Computed values

Ge vacancy in free-standing puckered monolayer GeSe / r2SCAN+rVV10 (remark: one charge is never the lowest in HSE06 (negative U); an unsure charge correction; such values missed their lab check) / transition level ε(1-/2-) measured from the VBM 1.13 eV / transition level ε(1-/2-) measured down from the CBM 0.47 eV / CTL (-1/-2) w.r.t. vacuum -3.85 eV